HISS run on fluorine incorporated in place of oxygen in the amorphous Ga2O3 network, at an O site originally bonded to Ga at 1.85 Å, Ga at 1.85 Å, Ga at 1.96 Å, Fermi level at the conduction band minimum, against ½F2 and ½O2 (remark: a learned potential made the glass; not checked against measurements; one site in one model; the ion has left its site, so it's more like an interstitial near a neutral vacancy) finished: energy of formation for charge state -1 = -0.75 eV
r2SCAN+rVV10 run on indium monophosphide, nitrogen interstitial (remark: this charge state isn't settled) finished: r_min(N–P), charge state q = +1 = 1.62 Å
r2SCAN+rVV10//rev-vdW-DF2 run on surface dissociation step CH2NH2* + * → CHNH2* + H* on Al/Co-terminated CoAl(110) (remark: the same calculation in rev-vdW-DF2 missed its lab check; the slab's lower magnetic state isn't used) finished: energy barrier for the surface reaction from the adsorbed initial state = 0.23 eV
r2SCAN+rVV10 run on bare TiN(100), reaction [C2F3O2]* + MoO2Cl2 → Cl* + [C2F3O2]MoO2Cl* at a full inhibitor layer of CF3COOH (bound by CF3COOH → C2O2F3* + ½ H2; 5.6 per nm²), less one molecule per cell,, 1.78 nm² cell (remark: an unconfirmed saddle) finished: d(Mo–O) of the reacting pair at the TS = 2.78 Å, d(Cl–Ti) of the reacting pair at the TS = 3.59 Å, d(Mo–Cl) of the reacting pair at the TS = 2.40 Å, d(O–Ti) of the reacting pair at the TS = 3.08 Å
DFT-HSE06 run on La,Y-codoped polar orthorhombic (Pca2_1) HfO2 with La on 6.25% and Y on 6.25% of the cation sites and compensating vacancies on 3.12% of the O sites, stress-free, one quasi-random Hf28La2Y2O62 cell (remark: not checked against measurements) finished: computed bandgap energy (counting any defect levels) = 5.4 eV
r2SCAN+rVV10 run on substitutional Si at an inner N site in a freestanding MoSi2N4 monolayer (remark: the same atoms are lower as another defect; not checked against measurements) finished: formation energy when neutral (from diamond-structure Si and N2 gas) = 7.03 eV
rev-vdW-DF2 run on CH3C(CH)CH3 adsorbed on the Cu (111) facet finished: sum of net atomic Bader charges over the adsorbate = -0.32 e, ΔΦ_ads at an area of 0.9 nm² per adsorbate = -0.86 eV, highest-frequency harmonic mode of the adsorbate = 3023 cm^-1
r2SCAN+rVV10 on r2SCAN geometries run on Si(100)-(2×1), with one H on each dimer atom, then modified (added HF: 3.4 per nm²), recoil ejection of SiF3 from the surface, kick along the outward normal to the group SiF3 as a whole, which has 1 Si-Si bond to the surface and whose Si lies 1.08 Å below the highest atom, 1.18 nm² cell at 0 K (remark: the same calculation in r2SCAN missed its lab check on differences between elements' cohesive energies) finished: frozen-geometry removal energy E_rem of neutral SiF3 = 3.37 eV
r2SCAN molecular dynamics run on H-terminated Si0.5Ge0.5(100)-(2×1) (one H per dimer atom) after addition of 4.9 HCl per nm², recoil ejection of Cl from the surface, kick along the outward normal to the Cl atom, which has 1 Cl-Si bond to the surface and is outermost, 1.22 nm² cell at 0 K, one trajectory after a recoil of 4.294 eV finished: Cl kinetic energy perpendicular to the surface at 10.64 fs = 3.69 eV, Cl kinetic energy perpendicular to the surface at 23.37 fs = 2.48 eV, Cl kinetic energy perpendicular to the surface at 38.77 fs = 1.23 eV, Cl kinetic energy perpendicular to the surface at 80.57 fs = 0.05 eV, Cl kinetic energy perpendicular to the surface at 131.17 fs = 0.02 eV
DFT-r2SCAN run on wurtzite GaN in P63mc, interstitial H, charge +1 finished: q_Bader(N) for one atom 1.0 Å from the defect center = -1.43 e, q_Bader(Ga) for one atom 1.9 Å from the defect center = 1.55 e, Ga Bader charge averaged over 3 atoms located 2.4 Å from the center of the defect = 1.63 e, N Bader charge averaged over 3 atoms located 2.7 Å from the center of the defect = -1.60 e, N Bader charge averaged over 6 atoms located 3.3 Å from the center of the defect = -1.61 e, q_Bader(Ga) for one atom 3.4 Å from the defect center = 1.63 e
transition-state theory on optB88-vdW//r2SCAN+rVV10 (no better than guessing on published processes) run on clean Cu(111) compared with amorphous TiO2 with an OH density of 4.1 nm⁻², initial uptake of HfCl4 after the inhibitor butylphosphonic acid (100 Pa; a layer with a one-molecule gap in each cell wherever it stays), precursor at 10 Pa (remark: r2SCAN+rVV10 missed its lab check on sticking probabilities; first steps on ideal surfaces, not a film's selectivity; one patch of a glass that a learned potential made; this approach missed its lab check on selectivity; uptake on Cu(111) is rough; uptake on TiO2 may be too high) finished: log10 of the ratio of the uptake rate on Cu(111) to that on TiO2 at 150 °C = -10.4, log10 of the ratio of the uptake rate on Cu(111) to that on TiO2 at 250 °C = -9.2, log10 of the ratio of the uptake rate on Cu(111) to that on TiO2 at 350 °C = -8.4
ωB97M-V//ωB97X-D3(BJ) run on gas-phase ligand exchange Pt(CH3)3Cp + BH3 → PtH(CH3)2Cp + BH2CH3 (remark: not checked against measurements) finished: ΔH‡(298 K) relative to separated reactants on the singlet surface = 62.1 kJ/mol
PBEsol + Kubo-Greenwood run on elemental ruthenium in No. 194, carbon atoms inserted at random interstitial positions, 3.1 per 100 lattice sites, atoms at rest, averaged over directions (remark: not checked against measurements) finished: ρ0 = 9.7 μΩ·cm, ρ_res/c (c = defect concentration) = 3.1 μΩ cm per % of sites
PBE0-D3(BJ) on r2SCAN+rVV10 geometries run on Si32P4O74 supercell representing PSG with Si/P = 8, one He atom, at one cell's lowest site, centred 2.95 Å from the nearest atom of the undisturbed glass, closest contact He to O 2.96 Å (remark: not checked against measurements; the glass is a bond-switching model) finished: insertion energy (from the gas phase, negative when bound) = -0.05 eV
r2SCAN+rVV10 run on coincidence interface of tetragonal MoSi2(110) with N-terminated WC-type TaN(0001), matched at 4:9 surface cells, rotated by 0.1°, TaN strained by 2.8% and 2.5% (remark: not checked against measurements; an idealized interface) finished: work of separation for cohesive failure in the MoSi2, leaving its interfacial layer bonded to the other side = 4.55 J m-2
r2SCAN-D4//ωB97X-D3(BJ) run on gas-phase electron-impact dissociative ionization e + RuOCl4 → RuCl4⁺ + O + 2e (remark: not checked against measurements) finished: thermodynamic threshold (T = 0 K) = 12.85 eV
DFT-r2SCAN run on amorphous In-Ga-Zn oxide (In:Ga:Zn = 4:2:3), interstitial H (charge 0; as H on metal; nearest metals Zn at 1.8 Å, In at 2.0 Å, Zn at 3.1 Å, In at 3.1 Å and Zn at 3.1 Å) (remark: not checked against measurements; a learned potential made the glass; the structure isn't a minimum in HSE06; this form is never the stable one in HSE06) finished: second-moment width √M2 of the full In, Ga and H ESR hyperfine envelope = 16.9 mT, root-mean-square width of the entire electron spin resonance spectrum arising from indium, gallium and hydrogen hyperfine interactions (neglecting the nucleus that broadens it most) = 13.1 mT, spin PR (fraction of the ~170-atom supercell) = 0.046
DFT-PBEsol run on the Cu adatom on Al/Cu-terminated C2/m CuAl(20-1), top atoms shifted to the lowest form found in the cut's own cell, cell with β = 125° (remark: the same calculation in r2SCAN missed its lab check on pure metals' adatoms; this form of the face wouldn't be stable in equilibrium) finished: migration energy Em for motion along [0-10] = 0.53 eV, diffusion activation energy parallel to [0-10], including the defect formation energy, for the stoichiometric crystal at 300 °C = 1.30 eV, migration energy perpendicular to [0-10] = 1.30 eV, Ea of diffusion ⊥ [0-10], formation energy included, stoichiometric crystal at 300 °C = 2.06 eV
LC-ωPBE-D3(BJ)/SMD//B3LYP-D4 run on reaction in water in which peracetic acid oxidizes the Si–Si bond of SiH2(OH)–SiH2OH (a molecular model of silicon), 3 further explicit waters, etchant at 1 mol/L, multistep oxidation (remark: this method missed its lab check) finished: relative Gibbs energy of the pre-reactive complex (25 °C, separated reactants as zero) = 21.1 kJ/mol, Gibbs activation energy ΔG‡ of TS1 measured from the separate reactants (2 H transfers with formation of the Si-O bond, 25 °C) = 62.2 kJ/mol, ΔGIM relative to the sum of the isolated reactants (adduct intermediate, T = 25 °C) = 63.0 kJ/mol, Gibbs energy at 25 °C of the 2nd TS (forming bond Si–O, breaking bonds Si–Si and O–O) minus that of the separated reactants = 87.8 kJ/mol, Gibbs free energy of the product complex relative to the separated reactants at 25 °C = -551.5 kJ/mol
RPBE//r2SCAN+rVV10 run on HfF4(100) surface, reaction Hf* + pyridine(g) → Hf(py)* (py = pyridine) at a top Hf atom (originally bonded to 6 F), 1.52 nm² cell (remark: not checked against measurements) finished: reaction energy ΔE for taking up the ligand = -0.56 eV
HSE06-D3(BJ)//r2SCAN+rVV10 run on bare rutile TiO2(110), etch step *TiBr + HBr(g) → *TiBr-Br + H (on 1 O) (HBr splitting its H-Br bond; once the site has reacted with 1 HBr), 1.15 nm² cell (remark: not checked against measurements; a barrierless path may exist; a higher saddle may lie on the way; a lower path may exist; sensitive to the slab's thickness; the saddle covers only a later part of the step) finished: forward activation barrier starting from the adsorbed reactant = 0.21 eV, transition-state energy vs. reactants at infinite separation = -0.19 eV, overall energy barrier (largest energy rise from any state to any later state) = 0.21 eV
DFT-HSE06 run on Cd1 Ru1 Y4 in No. 216, r2SCAN structure finished: ρ₀ × λ, isotropic constant electron mean free path = 74.0 ×10⁻¹⁶ Ω m²
LAK on r2SCAN geometries run on amorphous phase of InGaZnO4 (3 K/ps quench), Ga atom (bonded to 4 O; 3.93 Å from the defect) at an O vacancy holding one H (charge +1; as H on metal; the missing O was bonded to 1 In, 1 Ga and 2 Zn; nearest metals Zn at 1.8 Å, In at 2.2 Å, Zn at 2.3 Å, Zn at 3.0 Å and Ga at 3.1 Å) (remark: such values missed their lab check; a learned potential made the glass) finished: ⁷¹Ga C_Q = -16.4 MHz
DFT-PBEsol run on 6-atom Pt cluster on the Mo(110) surface, lowest form found, unreacted with the surface (remark: the same calculation in r2SCAN+rVV10 missed its lab check) finished: energy gain per atom on clustering of isolated adatoms (positive if clustering is favourable) = 0.23 eV, ΔE for detaching one adatom to infinite separation on the surface = 0.32 eV, excess energy per atom relative to the bulk metal = -0.72 eV, splitting energy into 4-atom + 2-atom adsorbed clusters = 0.56 eV, splitting energy into 3-atom + 3-atom adsorbed clusters = 0.59 eV
r2SCAN+rVV10 run on cerium-doped Pca2_1 HfO2 (6.25% of cation sites) with the dopants filling neighbouring cation planes perpendicular to the polar c axis successively, stress-free, Hf30Ce2O64 cell finished: mean static dielectric constant at fixed strain = 22.2, ε11^S (static, a = long axis) = 19.7, εb at fixed strain (static) = 23.8, clamped static relative permittivity along the polar axis c = 23.1
LAK on r2SCAN geometries run on a-In–Ga–Zn–O with cation ratio In:Ga:Zn = 2:1:2, Zn atom (bonded to 4 O; 3.46 Å from the defect) at interstitial H (charge -1; as H on metal; nearest metals Zn at 1.6 Å, Ga at 1.8 Å, In at 3.0 Å, Zn at 3.5 Å and In at 3.5 Å) (remark: such values missed their lab check; a learned potential made the glass; usually not the lowest form at this charge; includes a lasting rearrangement of the glass) finished: ⁶⁷Zn quadrupole coupling constant (C_Q) = 33.1 MHz
r2SCAN + Boltzmann transport with a constant mean free path run on Ag2 Al1 Li1 in No. 225, r2SCAN structure (remark: this method missed its lab check) finished: ordinary Hall coefficient R0 in the weak-field limit at 295 K (negative for electron-like carriers) = 0.605 ×10⁻¹⁰ m³/C
r2SCAN+rVV10 run on free-standing (111) slab of monoclinic (P21/c) ZrO2 with 8 cation layers, with 4 H2O taken up on each face per 49 Å² cell (remark: not checked against measurements) finished: average metal–OH bond length of surface μ_2-OH = 2.17 Å, ⟨q_Bader⟩ of μ_2-OH at the surface = -0.70 e, average M–H2O bond length for surface H2O coordinated to 1 cation = 2.40 Å, average Bader charge on surface H2O species coordinated to 1 metal atom = 0.01 e
r2SCAN+rVV10 run on C on the Se sublattice in 2D Janus MoSSe (2H, free-standing monolayer) (remark: not checked against measurements) finished: formation energy when neutral (from graphite and solid Se) = 3.23 eV
LAK with a full core hole on r2SCAN geometries run on a-In2O3, O atom (neighbours In at 2.10 Å (which has 6 O), In at 2.12 Å (6 O), In at 2.17 Å (6 O), In at 2.21 Å (5 O)), defect-free, quenched sample 1, 1 eV broadening, energy scale calibrated to ZnO's measured peak (remark: not checked against measurements; a learned potential made the glass) finished: oxygen K-edge photoabsorption cross section at peak 1 of 2 = 1.14 Mb, maximum cross-section σ_max of O K-edge absorption peak 2 of 2 = 0.75 Mb
DFT-HSE06 run on β-trisilicon tetranitride, hafnium-for-silicon substitution, charge -1, spin 1/2, about Cs symmetry, nucleus: Si with 4 N at 1.65 to 1.75 Å, 3.06 Å from the atom with the most spin, mean of 2 alike finished: local spin population from Voronoi analysis = 0.015 electrons, Ns↑ − Ns↓ in the atom's PAW sphere = 0.007 electrons, l = 1 component of the spin population in the atom's PAW sphere = 0.008 electrons, d-orbital spin population in the atom's PAW sphere = 0.001 electrons
DFT-r2SCAN run on ZrO2:La,Ta (6.25 and 6.25 cat%, respectively) in the monoclinic P21/c phase, stress-free, one quasi-random Zr28La2Ta2O64 cell finished: mean static dielectric constant at fixed strain = 21.9, lowest eigenvalue of the clamped static dielectric tensor = 17.6, intermediate principal component of the static permittivity tensor (clamped) = 22.9, maximum principal static dielectric constant, strain-clamped = 25.1